We ran r2SCAN molecular dynamics on the recoil ejection of Cl from the surface of Cl/Si(111) with one Cl atop every surface Si atom (kick 50° from the outward normal at a random open azimuth to the outermost Cl, which has 1 Cl-Si bond to the surface, 1.15 nm² cell at 0 K, single trajectory after a 6.139 eV recoil) and found that its kinetic energy of the Cl along the normal (at 16.07 fs) is 1.44 eV, its kinetic energy of the Cl along the normal (at 39.5 fs) is 0.53 eV, its kinetic energy of the Cl along the normal (at 69.51 fs) is 0.53 eV, its kinetic energy of the Cl along the normal (at 100.42 fs) is 0.54 eV, its kinetic energy of the Cl along the normal (at 128.14 fs) is 0.52 eV and its kinetic energy of the Cl along the normal (at 155.96 fs) is 0.49 eV.
When the recoil ejection of Cl from the surface of initially bare cubic TaN(100), then modified (added Cl: 7.8 per nm²) (one trajectory with 4.227 eV imparted along the outward normal to the topmost atom, Cl, held to the surface by 1 Cl-Ta bond, 0.77 nm² surface cell at 0 K) is calculated with r2SCAN molecular dynamics, the kinetic energy of the Cl along the normal (at 13.02 fs) is 3.05 eV, the kinetic energy of the Cl along the normal (at 24.98 fs) is 2.03 eV, the kinetic energy of the Cl along the normal (at 41.73 fs) is 1.24 eV, the kinetic energy of the Cl along the normal (at 64.18 fs) is 0.79 eV and the kinetic energy of the Cl along the normal (at 89.45 fs) is 0.62 eV.